Simulation summary

Crystal	Symmetry	Case	Functional	Remark	Result
Al	Fm3̄m	isolated 0.69 nm thick (111) slab, 3 atomic layers, with 7.3 F atoms/nm² adsorbed in an ordered layer on the top face, 300 K, current along [1-21]	r2SCAN meta-GGA	not checked against measurements; partly reconstructed from the ideal cut	ballistic conductance per unit width G/W 13.2 G₀/nm; specific ballistic conductance Gb/A 1.48 ×10¹⁵ S/m²; ballistic conductance per unit area relative to bulk 1.04; conductivity normalised by its bulk value at the same constant τ 0.912; ballistic conductance ratio G/G_clean (same crystallographic direction) 1.21
N on O's site in amorphous InGaZnO4	-	at an O site originally bonded to In at 2.06 Å, Zn at 2.16 Å, In at 2.21 Å, In at 2.24 Å	HISS	a learned potential made the glass; not checked against measurements, and a related check on crystals missed; a single hole may be bound too weakly; one site in one model; includes a lasting rearrangement of the glass	(0/−1) acceptor level below the conduction band 1.32 eV; acceptor ionization energy (0/−1) 2.14 eV
the reaction CHCHC(CHC)CHC* → CCHCCHC* + C2H2* on Ni(111)	-	-	RPBE//rev-vdW-DF2	not checked against measurements	reaction energy with each species adsorbed separately -0.09 eV
N substituting for the Si atom at a dangling-bond site (three Si back bonds) near the HfO₂/Si(001) interface	-	0.6 Å into the Si from interface 1, the upper (001) face of Si against HfO2	HSE06 hybrid DFT	one site in one model	M_tot (spin) for charge state -2 0.00 μB; nearest-neighbour distance of the N atom (N–Si), q = -2 1.684 Å; q_IAO(N), charge state -2 -1.10 e
NiSi	Pnma	randomly placed Ge atoms on Si sites, 3.1 per 100 lattice sites, or 6% of the Si sites	r²SCAN on PBEsol geometries	-	N(EF) 0.26 states/(eV atom)
reaction NiCp(NO)* → Ni(Cp)* + NO* on Al/Ni-terminated NiAl(110)	-	-	rev-vdW-DF2	this method missed its lab check	Ea from the adsorbed reactant 0.60 eV; Ea,app (from the gas-phase reactant) -1.51 eV
Cu (111), bare	-	HfCl4 adsorbed on a full inhibitor layer of methanethiol (bound by MeSH → CH3S* + ½ H2; 6.1 per nm²), 1.48 nm² cell, gas at 10 Pa	transition-state theory on r²SCAN+rVV10	not checked against measurements; the inhibitors move aside, over an unknown barrier; with estimated vibrations	log10 θ_mol,eq (fractional, non-reactive) at 250 °C -3.4
W (110), bare	-	Mo(CO)6 adsorbed on a full inhibitor layer of hexafluoroacetylacetone (enol) (bound by Hhfac → C5HO2F6* + ½ H2; 2.0 per nm²), less one molecule per cell,, 1.48 nm² cell	transition-state theory on optB88-vdW//r²SCAN+rVV10	not checked against measurements; with estimated vibrations	Arrhenius activation energy Ea,des for desorption of the intact molecule, T = 250 °C 3.35 eV; log10 of the molecular desorption rate constant in s⁻¹ at 150 °C -20.4; log10 of the molecular desorption rate constant in s⁻¹ at 250 °C -12.8; log10 of the molecular desorption rate constant in s⁻¹ at 350 °C -7.6
VN	P6̄m2	bound H–vacancy pair, with the vacancy on the V site,, H next to 1 N, including the vacancy's formation, H taken from H2 gas, removed V referred to the pure element	PBEsol on rescaled r²SCAN geometries	not checked against measurements	E_sol (no ZPE) 5.00 eV; ΔE_sol (with r2SCAN ZPE correction) 5.16 eV
hydroxylated (101) face of α-cristobalite SiO₂ with 4.9 OH nm⁻² present as single silanols	-	band of the bend of OH bonded to Si (mixed with the motion of the slab's own bonds; Si-O stretch of OH bonded to Si; 4 modes per cell) at the reacting site before the step O-H* + HfCp(NMe2)3 → O-Hf(C5H5)(NMe2)2* + HNMe2, 1.6 nm² cell	r²SCAN+rVV10	-	proportion of the band due to the named motion 53 %
a-InGaZnO (In:Ga:Zn = 1:4:1)	-	O atom (neighbours Ga at 1.83 Å (which has 5 O), Ga at 1.90 Å (3 O), Ga at 1.92 Å (5 O); 2.64 Å from the defect) at an O vacancy holding one H (charge -1; as H on metal; the missing O was bonded to 1 In and 2 Ga; nearest metals Ga at 1.4 Å, In at 1.9 Å, Ga at 2.1 Å, In at 3.4 Å and Ga at 3.5 Å)	r²SCAN ΔSCF	not checked against measurements; a learned potential made the glass; metals trap two of the electrons, and in HSE06 such forms are almost never as stable as charge +1; without the cell's charged background, about 0.2 eV higher per unit of positive charge	ΔEB(O 1s) with respect to the pristine-film O average -0.44 eV
amorphous Si₃N₄ with 4.3 NH₂ and 4.3 NH per 100 Å² of surface	-	reaction N-[C6H12BO2]* + MoCl5 → N-MoCl4* + [C6H12BO2]Cl at a full inhibitor layer of pinacolborane (bound by HBpin + H* → BC6H12O2* + H2; 1.7 per nm²), less one molecule per cell,, 1.16 nm² cell, gas at 10 Pa	transition-state theory on optB88-vdW//r²SCAN+rVV10	not checked against measurements; its edge-sharing tetrahedra may be unusually reactive; one patch of a glass that a learned potential made; the slab has a lower form; with estimated vibrations	log10 of the site-normalised net rate (s⁻¹) at 250 °C, parallel reactions not considered -18.4; log10 of the site-normalised net rate (s⁻¹) at 400 °C, parallel reactions not considered -14.3; log10 of the site-normalised net rate (s⁻¹) at 550 °C, parallel reactions not considered -12.1
[Sb(HO₂)₂(OH)₄]− in water	-	octahedral, singlet, ligand bound by 2 O, protonated at O ×2; ligand, in any protonation state: peroxide	ωB97M-V/SMD//B3LYP-D4 with 12 explicit outer waters	-	net intrinsic atomic orbital charge of the outer-sphere water molecules -0.29 e
monoclinic (P21/c) HfO2 with Sc on 6.25% of the cation sites and compensating vacancies on 1.56% of the O sites	-	clamped to the polar phase's (001) plane at -3% biaxial strain, in its own lowest orientation, one quasi-random Hf30Sc2O63 cell	r2SCAN meta-GGA	not checked against measurements	mean static relative permittivity at constant strain 16.4; static relative permittivity perpendicular to the film plane, strain held fixed, long axis along the normal and twofold axis lying in the plane 14.6; average ion-clamped dielectric constant ε∞ 4.56; minimum principal static dielectric constant (clamped, constant strain) 14.1; intermediate principal static κ at fixed strain 17.2; maximum principal value of the clamped static dielectric tensor (constant strain) 18.0
gaseous GaCl2(SMe)	-	-	PBE0-D3(BJ)	-	Ga-Cl bond length (central atom to ligand) 2.115 Å; Ga-S bond length (central atom to ligand) 2.157 Å; IAO charge on the central Ga 0.71 e; Bader partial charge on the Ga centre 1.48 e
4H-SiC	-	Zr_Si, in its lowest form at each charge	HSE06 hybrid DFT	not checked against measurements	formation energy relative to the unstrained crystal at -1.5% hydrostatic volume strain, defect charge 0 233 meV; formation energy relative to the unstrained crystal at +1.5% hydrostatic volume strain, defect charge 0 -227 meV; formation energy at -2% (001) biaxial strain relative to the unstrained crystal, q = 0 635 meV; formation energy at +2% (001) biaxial strain relative to the unstrained crystal, q = 0 -659 meV; change in defect formation energy at -1% strain under uniaxial stress along [100], charge state 0 123 meV; change in defect formation energy at +1% strain under uniaxial stress along [100], charge state 0 -133 meV